La2 Rb3 S6 Y1 in C2/m, no. 12 | r2SCAN+rVV10 | energy of formation -2.18 eV/atom
Hf1 Pt4 Rh1 in C2/m, no. 12 | r2SCAN | energy of formation -0.70 eV/atom
Li1 Nb7 O12 in P2_1/c, no. 14 | r2SCAN | energy of formation -2.59 eV/atom
Ca2InBi5 in Cmmm | r2SCAN+rVV10 | energy of formation -0.43 eV/atom
Ag1 Sc1 Zn6 in P-6m2, no. 187 | r2SCAN | energy of formation -0.13 eV/atom
Mn2 Nb3 V1 in P4/mmm, no. 123 | r2SCAN | energy of formation 0.03 eV/atom
Au1 Cu4 Ga3 La2 in P-4m2, no. 115 | r2SCAN | energy of formation -0.45 eV/atom
Cu2Br3 in Imm2 | r2SCAN+rVV10 | energy of formation -0.39 eV/atom
H3 Y1 in P6_3cm, no. 185 | r2SCAN | energy of formation -0.71 eV/atom; vs experiment: H3 Y1 (hexagonal, P-3c1): formation enthalpy -265.7 kJ/mol (298 K)
Ga6 Ni4 Y1 in P-6m2, no. 187 | r2SCAN | energy of formation -0.47 eV/atom
Co1 Fe1 W1 in Imma, no. 74 | r2SCAN | energy of formation 0.11 eV/atom
C19H16N4S in P-1, no. 2 | r2SCAN+rVV10 | energy of formation 0.04 eV/atom